First-principles data

Calculations on the reaction Rh(acac)3 → Rh(acac)2* + acac* (Rh(acac)3 = tris(acetylacetonato)rhodium) on clean (111) surface of copper (cell footprint 1.48 nm²) with rev-vdW-DF2//r2SCAN+rVV10 (remark: r2SCAN+rVV10 missed its lab check on barriers) yield a transition-state energy (relative to the separated reactants) of 0.50 eV.

Calculations on the reaction O-H* + MoCl5 → O-MoCl4* + HCl at a full inhibitor layer of (dimethylamino)trimethylsilane (bound by SiMe3(NMe2) + H* → SiC3H9* + C2H7N; 2.5 per nm²) on alpha-cristobalite SiO₂(101) with 4.9 surface hydroxyls per nm² present as single silanols (1.63 nm² supercell, gas pressure 10 Pa) with transition-state theory on optB88-vdW//r2SCAN+rVV10 (remark: not checked against measurements; with estimated vibrations) yield a log10 of the net rate per site in s⁻¹, ignoring competing reactions (250 °C) of -14.2, a log10 of the net rate per site in s⁻¹, ignoring competing reactions (400 °C) of -11.5 and a log10 of the net rate per site in s⁻¹, ignoring competing reactions (550 °C) of -9.7.

With transition-state theory on r2SCAN+rVV10, we obtain for dicarbonyl(cyclopentadienyl)cobalt adsorbed on clean (110) surface of molybdenum (cell footprint 1.12 nm²) (remark: a structure isn't fully relaxed; the adsorbed molecule has a nearly broken bond) a Arrhenius activation energy of molecular desorption (250 °C) of 4.95 eV, a log10 of the prefactor of molecular desorption in s⁻¹ (250 °C) of 20.0, a log10 of the rate constant of molecular desorption in s⁻¹ (150 °C) of -39.1, a log10 of the rate constant of molecular desorption in s⁻¹ (250 °C) of -27.7, a log10 of the rate constant of molecular desorption in s⁻¹ (350 °C) of -20.1 and a log10 of the rate constant of molecular desorption in s⁻¹ (450 °C) of -14.6.

With transition-state theory on optB88-vdW//r2SCAN+rVV10, we obtain for MoCl5 adsorbed on a full inhibitor layer of acetylacetone (enol) (bound by Hacac + OH* → C5H7O2* + H2O; 3.3 per nm²) on amorphous HfO₂ film surface with an areal OH density of 6.7/nm² (1.19 nm² supercell, gas pressure 10 Pa) (remark: not checked against measurements; an electron may have moved between the precursor and the surface; one patch of a glass that a learned potential made; the adsorbed precursor is ionized, so this holds only at about one per cell; with estimated vibrations) a log10 of the equilibrium fractional coverage by the intact molecule, ignoring reactions (400 °C) of -5.1.